Simulation summary

Si–Si bond-breaking reaction in H2O solution between the NH2O⁻ anion and an edge SiF2-Si unit of the H-saturated Si10 cage representing a silicon (100) facet, 1 M etchant, 3 more waters treated explicitly, associative channel
functional: r2SCAN-D4/SMD//B3LYP-D4
remark: this method missed its lab check; no saddle was found, so a constrained structure stands in for it
relative Gibbs energy of TS1 (Si-O formation, 25 °C, separated reactants taken as zero): 26.8 kJ mol⁻¹
Gibbs energy of the fourth transition state relative to the separated reactants (Si-Si breaks, 25 °C): -30.4 kJ/mol

acidic Al–Sb hydrolysis (cluster: Al(OH)2(H2O)-SbH2, model for: AlSb, etchant: aq. H3O⁺), reactants plus 3 explicit H2O, etchant conc. 1 M, hydrolysis route
functional: r2SCAN-D4/SMD//B3LYP-D4
remark: this method missed its lab check; includes the metal's uptake of water; the metal may hold too few waters
Gibbs energy of TS-1 relative to the free reactants, Al-Sb breaks, at 25 °C: 15.3 kJ mol⁻¹
Int free energy relative to the separate reactants at 25 °C (bond broken, no new non-water group on the metal): -26.1 kJ mol⁻¹
ΔG of TS2 vs. separated reactants (H transfer, 25 °C): -28.1 kJ mol⁻¹
G(product complex) − G(separated reactants) at 25 °C: -84.7 kJ mol⁻¹

HCl-assisted aqueous H2O2 oxidation of Si-H in the Si(SiH3)F2-H model cluster of silicon, 3 additional explicit water molecules, 1 M preassociated etchant, stepwise oxidation
functional: LC-ωPBE-D3(BJ)/SMD//B3LYP-D4
remark: this method missed its lab check; in ωB97M-V/SMD it lies below a neighboring minimum, so is no barrier from that side
G(TS1) − G(separated reactants) for Si–O bond formation with H transfer at 25 °C: 47.3 kJ mol⁻¹

the aqueous cleavage of the Sn-O bond of Sn(OH)3-OSn(OH)3 (a cluster model of SnO2) by NH2OH (by its O), 3 further explicit waters, etchant at 1 mol/L, a path on which the metal first binds the new group
functional: r2SCAN-D4/SMD//B3LYP-D4
remark: this method missed its lab check; includes the metal's uptake of water; the metal may hold too few waters; forms with a further bridge, which can be much lower, were left out
G(TS1) − G(separated reactants) for Sn–O bond formation with H transfer at 25 °C: -95.4 kJ mol⁻¹
ΔG of the intermediate vs. separated reactants (bond intact, new ligand other than H2O on the metal, 25 °C): -123.1 kJ mol⁻¹
Gibbs free energy change ΔG on going from the separated reactants to the second TS (Sn–O scission) at 25 °C: -82.9 kJ mol⁻¹
G(product complex) − G(separated reactants) at 25 °C: -84.0 kJ mol⁻¹

the aqueous cleavage of the Si-N bond of Si(NH2)F2-NH2 (a cluster model of silicon nitride) by HF with H3O⁺, 3 further explicit waters, etchant at 1 mol/L, its parts already together, associative path
functional: LC-ωPBE-D3(BJ)/SMD//B3LYP-D4
remark: this method missed its lab check
G(TS1) − G(separated reactants) for Si–F bond formation with H transfer at 25 °C: 14.8 kJ mol⁻¹

neutral hydrolysis in water of the Si–C linkage in Si(OH)3–CH2F (cluster model of a low-k film as made or after plasma exposure), in neat water with 3 additional explicit waters, associative route
functional: PBE0-D3(BJ)/SMD//B3LYP-D4
remark: this method missed its lab check; in ωB97M-V/SMD it lies below a neighboring minimum, so is no barrier from that side
G_rel of the 1st TS (Si–O formation with 2-fold H transfer, 25 °C, separated reactants as reference): 77.7 kJ mol⁻¹

Si-O bond breaking by OH⁻(aq) in SiO2 modeled as a SiF3-OSi(OH)3 cluster, 1 M etchant, 4 more waters treated explicitly, associative channel
functional: ωB97M-V/C-PCM//B3LYP-D4
remark: this method missed its lab check; the vibrations don't confirm a saddle
relative Gibbs energy of TS1 (Si-O formation, 25 °C, separated reactants taken as zero): -25.2 kJ mol⁻¹

the aqueous oxidation of the Si-Si bond of Si(OH)3-Si(SiH3)3 (a cluster model of silicon) by H2O2, 3 further explicit waters, etchant at 1 mol/L, multistep oxidation
functional: r2SCAN-D4/SMD//B3LYP-D4
remark: this method missed its lab check; in ωB97M-V/SMD it lies below a neighboring minimum, so is no barrier from that side
G(TS1) − G(separated reactants) for Si–O bond formation with H transfer at 25 °C: 59.4 kJ mol⁻¹

the aqueous cleavage of the Si-H bond of SiH(SiH3)2-H (a cluster model of silicon) by HF, 4 further explicit waters, etchant at 1 mol/L, associative path
functional: DLPNO-CCSD(T)/CBS//B3LYP-D4 plus ωB97M-V/SMD solvation
remark: this method missed its lab check; no saddle was found, so a constrained structure stands in for it
relative Gibbs energy of TS1 (Si-F formation, 25 °C, separated reactants taken as zero): 92.6 kJ mol⁻¹

Ge-Si bond oxidation in an aqueous medium with HO2⁻ as the oxidant (SiGe represented by a Ge(OH)2F-SiH3 cluster), microsolvated by 3 additional H2O, c(etchant) = 1 mol/L, oxidation in multiple steps
functional: r2SCAN-D4/SMD//B3LYP-D4
remark: this method missed its lab check; no saddle was found, so a constrained structure stands in for it
relative Gibbs energy of TS1 (Ge-O formation, 25 °C, separated reactants taken as zero): 3.9 kJ mol⁻¹

NH3-assisted aqueous-phase reaction GeH(GeH3)(OH)-GeH3 + H2O (Ge–Ge cleavage, Ge cluster model), 1 M etchant, 3 more waters treated explicitly, associative channel
functional: LC-ωPBE-D3(BJ)/SMD//B3LYP-D4
remark: this method missed its lab check; in ωB97M-V/SMD it lies below a neighboring minimum, so is no barrier from that side
G(TS1) − G(separated reactants) for Ge–O bond formation with H transfer at 25 °C: 49.8 kJ mol⁻¹

the aqueous cleavage of the In-O bond of In(OH)F(H2O)-OIn(OH)2(H2O) (a cluster model of In2O3) by HF2⁻, 3 further explicit waters, etchant at 1 mol/L, a path on which the metal first binds the new group
functional: ωB97M-V/SMD//B3LYP-D4
remark: this method missed its lab check; includes the metal's uptake of water; the metal may hold too few waters; forms with a further bridge, which can be much lower, were left out
relative Gibbs energy of TS1 (In-F formation, 25 °C, separated reactants taken as zero): -45.4 kJ mol⁻¹
Gibbs free energy of the first intermediate (bond intact, new non-water ligand on the metal) relative to the separated reactants at 25 °C: -88.8 kJ mol⁻¹
ΔG(separated reactants → transition state 2) for forming the In–F bond at 25 °C: -47.7 kJ mol⁻¹
relative Gibbs energy ΔG of INT2 (bond uncleaved, incoming non-water group bound to the metal, 25 °C, separated reactants as zero): -93.7 kJ mol⁻¹
Gibbs free energy of TS3 (In-O bond cleavage) relative to the separated reactants at 25 °C: -51.5 kJ mol⁻¹

acidic Si–N hydrolysis (cluster: SiF3-N(CH3)SiH3, model for: SiCN, etchant: aq. H3O⁺), 1 M etchant, 3 more waters treated explicitly, associative channel
functional: r2SCAN-D4/SMD//B3LYP-D4
remark: this method missed its lab check; no saddle was found, so a constrained structure stands in for it
relative Gibbs energy of TS1 (Si-O formation, 25 °C, separated reactants taken as zero): 56.7 kJ mol⁻¹
free energy of the Si–N bond-breaking transition state TS4 relative to the isolated reactants at 25 °C: 17.5 kJ mol⁻¹

reaction in which Br2 in water oxidizes the indium–antimony bond of the InSb model cluster InCl2(H2O)-SbH2, microsolvated by 3 additional H2O, c(etchant) = 1 mol/L, oxidation in multiple steps
functional: ωB97M-V/C-PCM//B3LYP-D4
remark: this method missed its lab check; no saddle was found, so a constrained structure stands in for it; in ωB97M-V/SMD it lies below a neighboring minimum, so is no barrier from that side; includes the metal's uptake of water; the metal may hold too few waters
relative Gibbs free energy of TS1 vs. separated reactants (Sb–Br formation with Br–Br cleavage, 25 °C): 9.4 kJ mol⁻¹

aqueous oxidation of the Si-Si bond of SiHF2-SiH3 (a silicon cluster model) by H2O2 with F⁻, 3 additional explicit water molecules, 1 M preassociated etchant, stepwise oxidation
functional: r2SCAN-D4/SMD//B3LYP-D4
remark: this method missed its lab check; no saddle was found, so a constrained structure stands in for it
relative Gibbs energy of TS1 (Si-O formation, 25 °C, separated reactants taken as zero): 13.9 kJ mol⁻¹

the aqueous cleavage of the Si-N bond of Si(CH3)(NH2)2-NHSiH3 (a cluster model of SiCN) by water (helped by NH3), 3 further explicit waters, etchant at 1 mol/L, associative path
functional: LC-ωPBE-D3(BJ)/SMD//B3LYP-D4
remark: this method missed its lab check; in ωB97M-V/SMD it lies below a neighboring minimum, so is no barrier from that side
G(TS1) − G(separated reactants) for Si–O bond formation with H transfer at 25 °C: 74.1 kJ mol⁻¹
ΔG of TS2 vs. separated reactants (H transfer, 25 °C): 73.8 kJ mol⁻¹
free energy of the H-transfer transition state TS3 relative to the isolated reactants at 25 °C: 39.6 kJ mol⁻¹
ΔG_TS4 relative to the sum of the isolated reactants (H transfer, T = 25 °C): 34.7 kJ mol⁻¹
G(TS5, Si–N cleavage) − G(separated reactants) at 25 °C: 21.7 kJ mol⁻¹

Ge–O bond cleavage in Ge(OH)F2-OSiH3 (a cluster model of SiGe oxide) by HF in aqueous solution, 1 M etchant, 3 more waters treated explicitly, associative channel
functional: ωB97M-V/SMD//B3LYP-D4
remark: this method missed its lab check
G_rel of the 1st TS (Ge–F formation with 2-fold H transfer, 25 °C, separated reactants as reference): 21.8 kJ mol⁻¹
Gibbs free energy at 25 °C of adduct intermediate Int1 referenced to the infinitely separated reactants: -11.9 kJ mol⁻¹
ΔG‡ of TS2 (Ge–O bond making with H transfer, 25 °C) measured from the separated reactants: 1.6 kJ mol⁻¹
G_rel of intermediate 2 (adduct, 25 °C, reference: reactants at infinite separation): -32.0 kJ mol⁻¹
Gibbs free energy change at 25 °C from the separated reactants to the third transition state (2 H transfers): -9.1 kJ mol⁻¹
ΔG(separated reactants → adduct IM3) at 25 °C: -15.4 kJ mol⁻¹

the aqueous cleavage of the Si-O bond of Si(OSiH3)(OH)2-OSiH3 (a cluster model of SiO2) by water, 6 further explicit waters, in pure water, associative path
functional: ωB97M-V/SMD//B3LYP-D4
remark: this method missed its lab check; in ωB97M-V/SMD it lies below a neighboring minimum, so is no barrier from that side
G(TS1) − G(separated reactants) for Si–O bond formation with H transfer at 25 °C: 73.4 kJ mol⁻¹
Gibbs free energy of TS3 (Si-O bond cleavage) relative to the separated reactants at 25 °C: 69.1 kJ mol⁻¹

the aqueous cleavage of the Si-O bond of Si(OSi(OH)3)(OH)2-OSi(OH)3 (a cluster model of SiO2) by water (helped by H3PO4), 3 further explicit waters, etchant at 1 mol/L, associative path
functional: LC-ωPBE-D3(BJ)/SMD//B3LYP-D4
remark: this method missed its lab check; in ωB97M-V/SMD it lies below a neighboring minimum, so is no barrier from that side
relative Gibbs energy of TS1 (Si-O formation, 25 °C, separated reactants taken as zero): 54.8 kJ mol⁻¹